Calculated properties

compound	space group	case	theory	remark	result
La₄AsPI₄	C2/m, No. 12	on the lattice of La4AsPBr4	rVV10	without LO-TO splitting	highest zone-center phonon 270 cm-1
Ba₂GaTaO₆	Fm-3m, No. 225	-	r2SCAN meta-GGA	-	lattice constant a 8.062 Å; density 7.876 g/cm³; mean distance to the nearest neighbour 2.173 Å
V₂W	I4/mmm, No. 139	-	DFT (PBEsol)	without LO-TO splitting	highest zone-center phonon 283 cm-1
BiAlF6	R-3	on the lattice of BiGaF6	DD-RSH-CAM	-	calculated band gap 10.07 eV
CdMoN₂	P6₃/mmc, No. 194	-	r2SCAN meta-GGA	-	formation energy -0.18 eV/atom
Sc₂CAs	P6₃/mmc, No. 194	-	r2SCAN meta-GGA	-	formation energy -1.03 eV/atom
Pt₂CuGa	I4/mmm, No. 139	-	DFT (PBEsol)	-	bulk modulus 221 GPa
Rh₃Pt₆Zn₂Cd	C2/m, No. 12	-	vdW-DF2	-	density of states within about 0.4 eV of the Fermi level 0.974 states/eV per atom; energy of mixing from RhPt2Zn and RhPt2Cd in the Cmmm structure 4.222 meV/atom
MnP-type nickel germanide	-	-2% uniaxial strain along [001]	PBEsol+DMFT	-	largest lasting moment of a d shell in the paramagnet 0.040 μB; largest instantaneous moment of a d shell 0.984 μB; mass enhancement of the quasiparticles 1.155
Cu₄Fe₂SiGeS₈	Pm, No. 6	-	BEEF-vdW	-	largest spin moment on one atom 3.242 μB
W₃Ru	Pm-3n, No. 223	-	DFT-LDA	-	formation energy 0.08 eV/atom
Co₂HfV	P4/mmm, No. 123	-	r2SCAN meta-GGA	doubtful	energy of mixing from CoV and CoHf in the Pm-3m structure 69.49 meV/atom
ZrAgAl₂	P4/mmm, No. 123	-	r2SCAN meta-GGA	-	formation energy -0.39 eV/atom
Y4As3Sb	Cmmm	-	DFT-LDA	-	formation energy -1.50 eV/atom
BaSr3Bi2O	Immm	-	DFT (PBEsol)	-	bulk modulus 40 GPa
MgZnSe₂	I-42d, No. 122	-	DFT (PBEsol)	without LO-TO splitting	highest zone-center phonon 291 cm-1
CoGa₂Se₄	I-42m, No. 121	-1.5% biaxial strain in the (001) plane	HISS	-	volume 23.5 Å³/atom
MgCdZn₄Se₄STe	P1, No. 1	-	MVS	-	hole mass (harmonic mean over directions) 0.469 m_e
Ag₃Al₅	Fmm2, No. 42	-	r2SCAN meta-GGA	-	volume 16.4 Å³/atom
Li₃VS₂Se₂	Cmm2, No. 35	-	DFT (PBEsol)	-	shear modulus (Hill average) 5.21 GPa; Young's modulus (Hill average) 13.55 GPa; Poisson's ratio (Hill average) 0.302; longitudinal speed of sound in a polycrystal 2.842 km/s; transverse speed of sound in a polycrystal 1.514 km/s; elastic Debye temperature 168.2 K
Si2Ge3C	Imm2	-	optB88-vdW	doubtful: it includes the strain energy of another functional's geometry	formation energy 0.31 eV/atom
GaAlNAs	P3m1	-	HSE06 hybrid DFT	-	lowest optical phonon at the zone centre (negative if imaginary) 53.02 cm⁻¹
CaAg5	F-43m	-	HISS+SOC	-	calculated band gap 0.00 eV
Ca₆InGaO₂	Fm-3m, No. 225	-	DFT (PBEsol)	-	density of states within about 0.4 eV of the Fermi level 0.563 states/eV per atom; highest zone-centre vibration of the computed cell 334.5 cm⁻¹